## YCo3GeB (space group P6/mmm)
DFT (r2SCAN) results
modulus of rigidity: 110 GPa
Young's modulus (Y): 276 GPa
universal anisotropy index A^U: 0.08

## monoclinic BaGa$_2$Ge$_2$O$_8$ (space group P2$_1$/c, No. 14), Co$_{Ga}$, Wyckoff site 4e at 0.43, 0.08, 0.73, growth conditions giving the lowest defect formation energy
r2SCAN with HSE06 band edges results
remark: further charges may be stable
ΔE$_f$(q = +2) with the Fermi energy at the VBM: -0.86 eV
ΔE$_f$(q = +1) with the Fermi energy at the VBM: -1.00 eV
ΔE$_f$(q = 0) with the Fermi energy at the VBM: 0.82 eV

## rhombohedral NaCa$_3$PtO$_6$ (space group R-3c, No. 167)
hybrid DFT (HSE06) results
calculated E$_{gap}$: 0.56 eV

## tetragonal Zr$_4$ZnGa (space group I422, No. 97)
DFT (r2SCAN) results
electron population outside the atomic regions per formula unit: 0.10

## monoclinic Ba$_4$Sn$_2$O (space group P2$_1$/m, No. 11)
r2SCAN + SOC results
remark: The undoped crystal's own electrons and holes change the coefficient by 10 μV/K or more up to 10²⁰ per cm³ at 300 K, up to 10²⁰ at 600 K and up to 10²⁰ at 900 K, and the second set's often at heavier doping and lower temperature too. Those values, of which some even have their sign reversed, hang on the overlap, and on giving electrons and holes the same relaxation time. r2SCAN can close a real gap. HSE06 gives these bands no gap
intrinsic Seebeck coefficient along the second most conductive axis at 300 K: 8 μV/K

## MgCdO2 (space group Cm), Cl on O's site, site 2a at 0.31 0 0.46, in the growth that favours it most
r2SCAN with HSE06 band edges results
remark: further charges may be stable
E$_{form}$ (E$_F$ at midgap): -0.32 eV

## hexagonal LuFe$_2$ (space group P6$_3$/mmc, No. 194)
DFT (r2SCAN) results
modulus of rigidity: 29.3 GPa
universal anisotropy index A^U: 0.08

## tetragonal zircon bismuth orthovanadate, Mo$_{V}$, in the growth regime where the defect forms most readily
r2SCAN with HSE06 band edges results
remark: further charges may be stable
ΔE$_f$(q = +1) with the Fermi energy at the VBM: -2.34 eV
ΔE$_f$(q = 0) with the Fermi energy at the VBM: 0.75 eV

## hexagonal LaPtSnH$_2$ (space group P6$_3$/mmc, No. 194)
DFT (r2SCAN) results
principal component of the electric field gradient at the platinum site: -11.9 ×10²¹ V/m²
asymmetry parameter η of the Pt EFG tensor: 0.00

## cubic Ba$_2$ZnRuO$_6$ (space group Fm-3m, No. 225)
hybrid DFT (HSE06) results
calculated E$_{gap}$: 0.84 eV

## melt-quenched amorphous S$_{34}$Sb$_{19}$Se$_{47}$
r2SCAN with HSE06's shift results
calculated Tauc optical gap: 1.704 eV
index of refraction (n) for 1550 nm light: 2.600

## CaMg$_2$As$_2$ (0001) [P-3m1]/C (111) [Fd-3m]
r2SCAN+rVV10 with HSE06 band edges results
VBM of CaMg$_2$As$_2$ relative to C: -0.40 eV
CBM of CaMg$_2$As$_2$ relative to C: -3.87 eV